| compound | system | theory | remark | Arrhenius activation energy of the reaction from the adsorbed state (250 °C) [eV] | log10 of the prefactor of the reaction from the adsorbed state in s⁻¹ (250 °C) | log10 of the rate constant of the reaction from the adsorbed state in s⁻¹ (250 °C) | log10 of the reverse rate constant in s⁻¹ (250 °C) | log10 of the reaction probability per collision (250 °C) |
|---|---|---|---|---|---|---|---|---|
| a-SiO2 with 4.1 F/nm² | reaction SiMe3(NMe2) → SiMe3* + NMe2* (opening one of the surface's Si-O bonds; SiMe3(NMe2) = (dimethylamino)trimethylsilane), 1.45 nm² cell, gas at 10 Pa | transition-state theory on r²SCAN+rVV10 | this method missed its lab check on sticking probabilities; an unconfirmed saddle; one patch of a glass that a learned potential made; the slab has a lower form; with estimated vibrations | 1.04 | 10.4 | 0.4 | -3.9 | -12.3 |